Bi2Si2O7 [C2/m], at 6 GPa
functional: r2SCAN+D3(BJ)-ATM
remark: without LO-TO splitting
highest optical phonon frequency at Γ: 1032 cm-1